First-principles data

## Sr₂P in I4₁/amd
HSE06 results
average volume per atom: 41.0 Å3/atom

## InNbO3 in R3m
r²SCAN results
heat of formation: -2.17 eV/atom